First-principles data

Calculations on alpha-quartz SiO2 (space group P3121, No. 152) with r2SCAN meta-GGA yield a CB to CB+1 separation ΔE at the CBM k-point of 3.49 eV, a minimum VB1–VB2 splitting over states near the VBM of 0.05 eV, a minimum eigenvalue of the hole effective-mass tensor of 2.42 m₀, a m_h* along the heaviest direction of 9.59 m₀, a depth of the highest opposite-spin valence state below the valence band maximum of 0.00 eV and an energy separation between the highest and second-highest valence bands at the VBM k-point of 0.44 eV.
Calculations on Br2 Cs1 Pr1 Te1 (space group Pnma, No. 62) with r2SCAN+rVV10 yield a CB to CB+1 separation ΔE at the CBM k-point of 0.06 eV, a minimum VB1–VB2 splitting over states near the VBM of 0.00 eV, a minimum eigenvalue of the hole effective-mass tensor of 0.74 m₀, a m_h* along the heaviest direction of 5.24 m₀, a depth of the highest opposite-spin valence state below the valence band maximum of 0.00 eV and an energy separation between the highest and second-highest valence bands at the VBM k-point of 0.06 eV.
Calculations on Al1 Li1 Mg1 S4 Zn1 (space group Pc, No. 7) with r2SCAN meta-GGA yield a CB to CB+1 separation ΔE at the CBM k-point of 0.76 eV, a minimum VB1–VB2 splitting over states near the VBM of 0.01 eV, a minimum eigenvalue of the hole effective-mass tensor of 1.42 m₀, a m_h* along the heaviest direction of 2.51 m₀, a depth of the highest opposite-spin valence state below the valence band maximum of 0.00 eV and an energy separation between the highest and second-highest valence bands at the VBM k-point of 0.02 eV.
Calculations on O4 Sb1 Sc1 (space group I41md, No. 109) with r2SCAN+rVV10 yield a CB to CB+1 separation ΔE at the CBM k-point of 1.79 eV, a minimum VB1–VB2 splitting over states near the VBM of 0.34 eV, a minimum eigenvalue of the hole effective-mass tensor of 1.86 m₀, a m_h* along the heaviest direction of 1.89 m₀, a depth of the highest opposite-spin valence state below the valence band maximum of 0.00 eV and an energy separation between the highest and second-highest valence bands at the VBM k-point of 0.37 eV.
With r2SCAN meta-GGA, we obtain for α-LiAlO2 (space group R-3m, No. 166) a CB to CB+1 separation ΔE at the CBM k-point of 1.92 eV, a minimum VB1–VB2 splitting over states near the VBM of 0.06 eV, a minimum eigenvalue of the hole effective-mass tensor of 0.91 m₀, a m_h* along the heaviest direction of 4.13 m₀, a depth of the highest opposite-spin valence state below the valence band maximum of 0.00 eV and an energy separation between the highest and second-highest valence bands at the VBM k-point of 0.38 eV.
Calculations on Mg2ZnO3 (space group Cmcm) with r2SCAN meta-GGA yield a CB to CB+1 separation ΔE at the CBM k-point of 2.65 eV, a minimum VB1–VB2 splitting over states near the VBM of 0.00 eV, a minimum eigenvalue of the hole effective-mass tensor of 0.57 m₀, a depth of the highest opposite-spin valence state below the valence band maximum of 0.00 eV and an energy separation between the highest and second-highest valence bands at the VBM k-point of 0.02 eV.
Calculations on ZnBeS2 (space group P41212) with r2SCAN meta-GGA yield a CB to CB+1 separation ΔE at the CBM k-point of 0.23 eV, a minimum VB1–VB2 splitting over states near the VBM of 0.00 eV, a minimum eigenvalue of the hole effective-mass tensor of 0.75 m₀, a m_h* along the heaviest direction of 1.63 m₀, a depth of the highest opposite-spin valence state below the valence band maximum of 0.00 eV and an energy separation between the highest and second-highest valence bands at the VBM k-point of 0.13 eV.
With r2SCAN+rVV10, we obtain for Ag2 K1 O4 V1 (space group I4/mcm, No. 140) a CB to CB+1 separation ΔE at the CBM k-point of 1.28 eV, a minimum VB1–VB2 splitting over states near the VBM of 0.00 eV, a minimum eigenvalue of the hole effective-mass tensor of 3.81 m₀, a m_h* along the heaviest direction of 4.40 m₀, a depth of the highest opposite-spin valence state below the valence band maximum of 0.00 eV and an energy separation between the highest and second-highest valence bands at the VBM k-point of 0.00 eV.
Calculations on Ge1 O6 Si2 (space group Pnma, No. 62) with r2SCAN+rVV10 yield a CB to CB+1 separation ΔE at the CBM k-point of 0.33 eV, a minimum VB1–VB2 splitting over states near the VBM of 0.00 eV, a minimum eigenvalue of the hole effective-mass tensor of 1.22 m₀, a depth of the highest opposite-spin valence state below the valence band maximum of 0.00 eV and an energy separation between the highest and second-highest valence bands at the VBM k-point of 0.00 eV.
With r2SCAN meta-GGA, we obtain for Ge11 O32 Si5 (space group P-4, No. 81) a CB to CB+1 separation ΔE at the CBM k-point of 1.47 eV, a minimum VB1–VB2 splitting over states near the VBM of 0.00 eV, a minimum eigenvalue of the hole effective-mass tensor of 13.92 m₀, a m_h* along the heaviest direction of 17.18 m₀, a depth of the highest opposite-spin valence state below the valence band maximum of 0.00 eV and an energy separation between the highest and second-highest valence bands at the VBM k-point of 0.03 eV.
Calculations on As6 Ge5 O25 (space group R-3, No. 148) with r2SCAN+rVV10 yield a CB to CB+1 separation ΔE at the CBM k-point of 1.84 eV, a minimum VB1–VB2 splitting over states near the VBM of 0.00 eV, a minimum eigenvalue of the hole effective-mass tensor of 3.76 m₀, a m_h* along the heaviest direction of 9.86 m₀, a depth of the highest opposite-spin valence state below the valence band maximum of 0.00 eV and an energy separation between the highest and second-highest valence bands at the VBM k-point of 0.00 eV.
Calculations on Tb6IrI10 (space group P-1) with r2SCAN+rVV10 yield a CB to CB+1 separation ΔE at the CBM k-point of 0.91 eV, a minimum VB1–VB2 splitting over states near the VBM of 0.01 eV, a minimum eigenvalue of the hole effective-mass tensor of 1.39 m₀, a m_h* along the heaviest direction of 7.96 m₀, a depth of the highest opposite-spin valence state below the valence band maximum of 0.05 eV and an energy separation between the highest and second-highest valence bands at the VBM k-point of 0.38 eV.